Calculated properties

crystal  space group  case  theory  result
monoclinic Pb2CdO2I2  C2/m  nanosheet, 1 layer  HISS  ionization energy 6.52 eV
cubic MgRuIrGe  F-43m  -  DFT (r2SCAN)  density of electronic states g(E) within roughly 0.2 eV on either side of the Fermi level 0.322 states/eV per atom; avg. Fermi velocity vF 7.558 10⁵ m/s
orthorhombic Ag5Cu4  Fmm2  -  PET-OMat-S (machine-learned potential)  mean atomic volume 15.2 A^3/atom
trigonal Y3IrRhPtZn3  P3  -  DFT (r2SCAN)  density of electronic states g(E) within roughly 0.4 eV on either side of the Fermi level 0.525 states/eV per atom